First-principles data

Fe$_6$SiZn (P2/m), uniaxial strain ∥ [100]: -0.8% by GGA-PBE -> volume 11.7 Å³ per atom
ordered CuSn$_{0.5}$Ge$_{0.5}$O$_3$ (R3) by MACE-MPA-0 (machine-learned potential) (remark: without LO-TO splitting) -> highest zone-center phonon frequency 537 cm⁻¹